DFT results

1. the aqueous equilibrium [Ce(H2O)8]³⁺ + C2H3O2⁻ ⇌ [Ce(C2H3O2)(H2O)7]²⁺ + H2O, ligand, in any protonation state: acetate: PBE0-D3(BJ)/SMD//B3LYP-D4 with 12 explicit outer waters (remark: the same calculation in ωB97M-V/SMD missed its lab check; the method's mean absolute error on like measurements is 2.2 log units) decadic logarithm of the complexation constant at 25 °C 1.6
2. low-cristobalite SiO₂(101) with 4.9 single silanol groups per square nanometre, reaction O-H* + AlMe2(OiPr) → O-AlMe(OiPr)* + CH4 (first ligand exchange), in-plane supercell area 1.63 nm²: r²SCAN+rVV10 new Al-O bond length in the product 1.73 angstrom
3. Si(100)-(2×1), with one Cl on each dimer atom, reaction aniline → NHPh* + H* (by N-H scission, opening one of the surface's Si-Si bonds), 1.18 nm² cell: HSE06-D3(BJ)//r²SCAN+rVV10 (remark: r2SCAN+rVV10 missed its lab check on barriers) transition-state energy relative to the adsorbed state 1.54 eV, transition-state energy referenced to the reactants at infinite separation 1.13 eV
4. atomic N adsorbed on clean Cu(111), surface coverage 1.14 /nm²: vdW-DF2 d_min(N_ads-Cu_surf) 1.87 angstrom
5. ligand-exchange pathway from TaF₅ + Al(CH₃)₂Cl to TaClF₄ + Al(CH₃)₂F in the gas phase: collision-limit rate theory on ωB97M-V//ωB97X-D3(BJ) (remark: not checked against measurements; no saddle was found, and the real rate may be far lower; the pair may be trapped as a complex) upper bound on log10 k_HPL at 100 °C (k in cm³/molecule/s) -10.4, upper bound on log10 k_HPL at 200 °C (k in cm³/molecule/s) -10.1, upper bound on log10 k_HPL at 300 °C (k in cm³/molecule/s) -9.9, upper bound on log10 k_HPL at 400 °C (k in cm³/molecule/s) -9.8
6. unimolecular gas-phase decomposition of TeH(SiH₃) to TeH + SiH₃: r²SCAN-D4//ωB97X-D3(BJ) (remark: not checked against measurements) ΔE_diss(0 K) 2.52 eV
7. rhombohedral Sb2Te3 [R-3m], C on Te's site, on the 6c site with 3 Sb neighbours at a mean 3.00 Å, with the pure elements as reservoirs: HSE06 (remark: an unsure finite-size correction; not checked against measurements) defect formation energy with E_F halfway between the VBM and CBM 3.67 eV, favoured charge state with the Fermi energy at the middle of the band gap -2 e, ΔE_f(q = -2) with the Fermi energy at the VBM 4.11 eV
8. Σ51 (772)[1-10] symmetric tilt grain boundary in bcc Ta: r²SCAN (remark: not checked against measurements; may depend on the cell's size) W_sep referenced to bulk-cut surfaces after relaxation 4.26 J/m^2
9. AlMe2Cl adsorbed on bare tetragonal SrTiO3(001), SrO-ended, coverage 0.83 × 10¹⁴ cm⁻², molecular state: rev-vdW-DF2//r²SCAN+rVV10 (remark: not checked against measurements; the real surface's reconstruction is left out; counts from the monomer, though the vapour can be largely dimers) adsorption energy, negative when adsorption is favourable -3.27 eV
10. B- and P-doped silica glass with B:P:Si = 3:2:14 (simulated as Si₂₈B₆P₄O₇₅), reaction P-O + H2O → P-OH + H-O of one molecule with one P-O bond, one scissile bond (1.58 Å, chosen for a low TS), attacked P center bound to 4 O, leaving-group O to 1 P and 1 Si at 131° to the scissile bond: r²SCAN+rVV10 (remark: this method missed its lab check on reaction energies; the glass is a bond-switching model) reaction free energy (25 °C, 1 bar of each gas) -0.13 eV, reaction free energy (400 °C, 1 bar of each gas) 0.48 eV, reaction free energy (900 °C, 1 bar of each gas) 1.24 eV
11. amorphous InGaZnO₄ generated with a cooling rate of 3 K/ps, O atom (bonded to 1 In, 1 Ga and 1 Zn at 1.85 to 2.08 Å), sample 7, generated by quenching, no defect introduced: HSE06 on r²SCAN geometries (remark: such values missed their lab check; a learned potential made the glass) nuclear quadrupole coupling constant C_Q of ¹⁷O 3.92 MHz
12. removal of one oxygen atom from an isolated YOF molecule to leave YF: ωB97M-V//ωB97X-D3(BJ) (remark: not checked against measurements) ΔE_diss(0 K) 6.05 eV
13. gas-phase reaction V(NtBu)(OtBu)3 → V(NtBu)(OtBu)2 + OtBu: a collision-limit estimate on PBE0-D3(BJ) (remark: not checked against measurements) upper bound on log10(k∞/s⁻¹) at 200 °C -15.8, upper bound on log10(k∞/s⁻¹) at 300 °C -9.3, upper bound on log10(k∞/s⁻¹) at 400 °C -4.7
14. the gas-phase dissociative ionization e⁻ + RhCp(PH3) → Rh(PH3) + Cp⁺ + 2 e⁻: r²SCAN-D4//ωB97X-D3(BJ) (remark: not checked against measurements; a ground state's spin is unsure) reaction threshold energy from thermochemistry at 0 K 11.23 eV
15. a free-standing (111) film of 5 cation layers cut from cubic P-43m HfO2, at -1.5% biaxial strain, bare, held to its symmetry: r²SCAN+rVV10 (remark: not checked against measurements; keeps its phase only while its symmetry is held; the k-mesh can miss a band edge) bulk-based EA of the positively polarized surface 2.85 eV, bulk-referenced electron affinity (negative polarization face) 2.93 eV
16. the reaction MoH2(EtCp)2(g) + 2 (CH3)3CNH2(g) → Mo(s) + 2 CH3CN(g) + 9 C2H4(g): optB88-vdW//rev-vdW-DF2 (remark: this method missed its lab check, putting depositions too far uphill) electronic reaction energy ΔE_r 8.29 eV, Gibbs reaction energy at 200 °C, all gases at 1 bar each 1.13 eV, Gibbs reaction energy at 300 °C, all gases at 1 bar each -0.22 eV, Gibbs reaction energy at 400 °C, all gases at 1 bar each -1.55 eV